First-principles data

[r2SCAN+rVV10] Sr6Mg2Sb2Te5 (space group R-3m), neutral Te vacancy, Te-rich: formation energy = 4.61 eV
[r2SCAN+rVV10] KBa4Sr3Bi3Te3 (space group R3), neutral Te vacancy, Te-rich: formation energy = 4.53 eV
[r2SCAN] Ti20Mo4N23 (space group P4/mmm, No. 123), neutral missing N atom (v_N), N-rich: formation energy = 1.23 eV
[r2SCAN] Al12Hf35N25 (space group C2/m, No. 12), neutral missing Al atom (v_Al), Al-rich: formation energy = 0.86 eV
[r2SCAN] Sc3GaO6 (space group Ia-3, No. 206), neutral missing O atom (v_O), O-rich: formation energy = 5.90 eV
[r2SCAN+rVV10] HgCd3TeSe3 (space group R3m, No. 160), neutral missing Cd atom (v_Cd), Cd-rich: formation energy = 2.79 eV
[r2SCAN+rVV10] HgMo2Te4 (space group R-3m, No. 166), neutral missing Te atom (v_Te), Te-rich: formation energy = 2.84 eV
[r2SCAN] Na2Mo3Se4 (space group P-1, No. 2), neutral missing Se atom (v_Se), Se-rich: formation energy = 2.15 eV
[r2SCAN] ThCr4C4 (space group I4/m, No. 87), neutral missing C atom (v_C), C-rich: formation energy = 1.70 eV
[r2SCAN] InSiAsO6 (space group P-31c, No. 163), neutral missing O atom (v_O), O-rich: formation energy = 4.48 eV
[r2SCAN+rVV10] CsYZnTe3 (space group Cmcm, No. 63), neutral missing Te atom (v_Te), Te-rich: formation energy = 2.91 eV
[r2SCAN] Sr2LaAl2O7 (space group I4/mmm, No. 139), neutral missing O atom (v_O), O-rich: formation energy = -0.27 eV
[r2SCAN] UTaC2 (space group P63/mmc, No. 194), neutral missing C atom (v_C), C-rich: formation energy = 1.84 eV
[r2SCAN+rVV10] Na4AlSe3 (space group C2/m, No. 12), neutral missing Se atom (v_Se), Se-rich: formation energy = 4.07 eV
[r2SCAN+rVV10] ScInP2 (space group P3m1, No. 156), neutral missing In atom (v_In), In-rich: formation energy = 2.69 eV
[r2SCAN] CaFe2Al8Si2 (space group Cmcm, No. 63), neutral missing Fe atom (v_Fe), Fe-rich: formation energy = 2.51 eV
[r2SCAN+rVV10] NaCa3AlAs2Se2 (space group P2/m, No. 10), neutral missing Se atom (v_Se), Se-rich: formation energy = 5.19 eV
[PBEsol] Cu2WMoO8 (space group P-1, No. 2), neutral missing O atom (v_O), O-rich: formation energy = 1.72 eV
[r2SCAN] MgAl4N4 (space group R-3m), neutral N vacancy, N-rich: formation energy = 4.93 eV
[r2SCAN] chalcopyrite-type zinc silicon diphosphide, neutral missing Zn atom (v_Zn), Zn-rich: formation energy = 3.59 eV
[r2SCAN] Ni7Ti9O24 (space group R3, No. 146), neutral missing O atom (v_O), O-rich: formation energy = 5.16 eV
[r2SCAN] Ca4Ga2As2S3 (space group R-3m, No. 166), neutral missing S atom (v_S), S-rich: formation energy = 5.33 eV
[r2SCAN] Pb4PtIr3O14 (space group R-3m, No. 166), neutral missing O atom (v_O), O-rich: formation energy = 0.21 eV
[r2SCAN] half-Heusler ThNiSn, neutral missing Ni atom (v_Ni), Ni-rich: formation energy = 1.10 eV
[r2SCAN+rVV10] Ba2AgBiTe (space group P63/mmc, No. 194), neutral missing Ag atom (v_Ag), Ag-rich: formation energy = 0.28 eV
[r2SCAN] TaRu7 (space group P-6m2, No. 187), neutral missing Ta atom (v_Ta), Ta-rich: formation energy = 4.01 eV
[r2SCAN] Lu2YN3 (space group Immm, No. 71), neutral missing N atom (v_N), N-rich: formation energy = 3.06 eV
[r2SCAN+U] Ni19FeO20 (space group C2/c, No. 15), neutral missing Ni atom (v_Ni), Ni-rich: formation energy = 0.55 eV
[r2SCAN] CaBe2N2 (space group P4/mbm, No. 127), neutral missing N atom (v_N), N-rich: formation energy = 3.87 eV
[r2SCAN] LiCd2In5As4Te4 (space group P-421m, No. 113), neutral missing Cd atom (v_Cd), Cd-rich: formation energy = 1.67 eV
[r2SCAN] CsInH4 (space group Pnma, No. 62), neutral missing In atom (v_In), In-rich: formation energy = 1.17 eV
[r2SCAN+U] Li4Mg2Mn2Sc3AlO12 (space group C2, No. 5), neutral missing O atom (v_O), O-rich: formation energy = 6.82 eV